r2SCAN meta-GGA gives SrCaAg2Ga2 [P-3m1] a volume of 23.9 Å³ per atom.
MACE-MPA-0 (machine-learned potential) predicts that BaSrO2 [P4/mmm] has a volume of 19.8 Å³ per atom.
HSE06 hybrid DFT predicts that HfTaAg [P4/nmm] has a volume of 19.0 Å³ per atom.
r2SCAN meta-GGA predicts that monoclinic Rb₂H₂Te [C2/c] (-0.8% (100) biaxial strain) has a volume of 31.3 Å³ per atom.
DFT (PBEsol) gives chalcopyrite CdSiSb₂ a volume of 29.8 Å³ per atom.
r2SCAN meta-GGA predicts that Y4N2Br5Cl [Cm] has a volume of 25.8 Å³ per atom.
HSE12s predicts that tetragonal LaRuCuB₂ [I-4m2] has a volume of 14.5 Å³ per atom.
r2SCAN meta-GGA predicts that In3AlP2As2 [R3m] has a volume of 25.7 Å³ per atom.
GFN1-xTB (tight binding) predicts that tetragonal ZrSi₃C₄ [P-4m2] has a volume of 12.5 Å³ per atom.
SCAN+rVV10 predicts that trigonal YTi₂N₃ [P-3m1] has a volume of 10.9 Å³ per atom.
HSE06 hybrid DFT predicts that tetragonal MgHg₂Zn₂S₅ [I-4m2] has a volume of 22.8 Å³ per atom.
HSE06+D3 predicts that trigonal Hf₂TiS₆ [P-3m1] has a volume of 21.7 Å³ per atom.